Computed values

* clean monoclinic HfO2(-111) slab, surface Hf atom (bonded to 6 O, and to O of the adsorbate; 1.4 Å below the adsorbate-free surface's top heavy atom; one of 2 alike) beside reacted EtCOOH (split into C3H5O2 (on Hf) and H (on O)), adsorbate coverage of 0.76 per nm²: r2SCAN on r2SCAN+rVV10 geometries (remark: other products may be lower) net Bader charge of the hafnium atom in the ground state 2.65 e, Bader charge on Hf in the core-hole state, including the charge of the hole 2.79 e, full span of initial-state Hf 4f7/2 XPS shifts within the set of like atoms (highest − lowest) 0.19 eV